According to r²SCAN, TaNbW2Co12 in Fmm2 (remark: doubtful) has an alloy formation enthalpy from the Pmm2 parent compounds TaWCo6 and NbWCo6 of -0.022 meV/atom.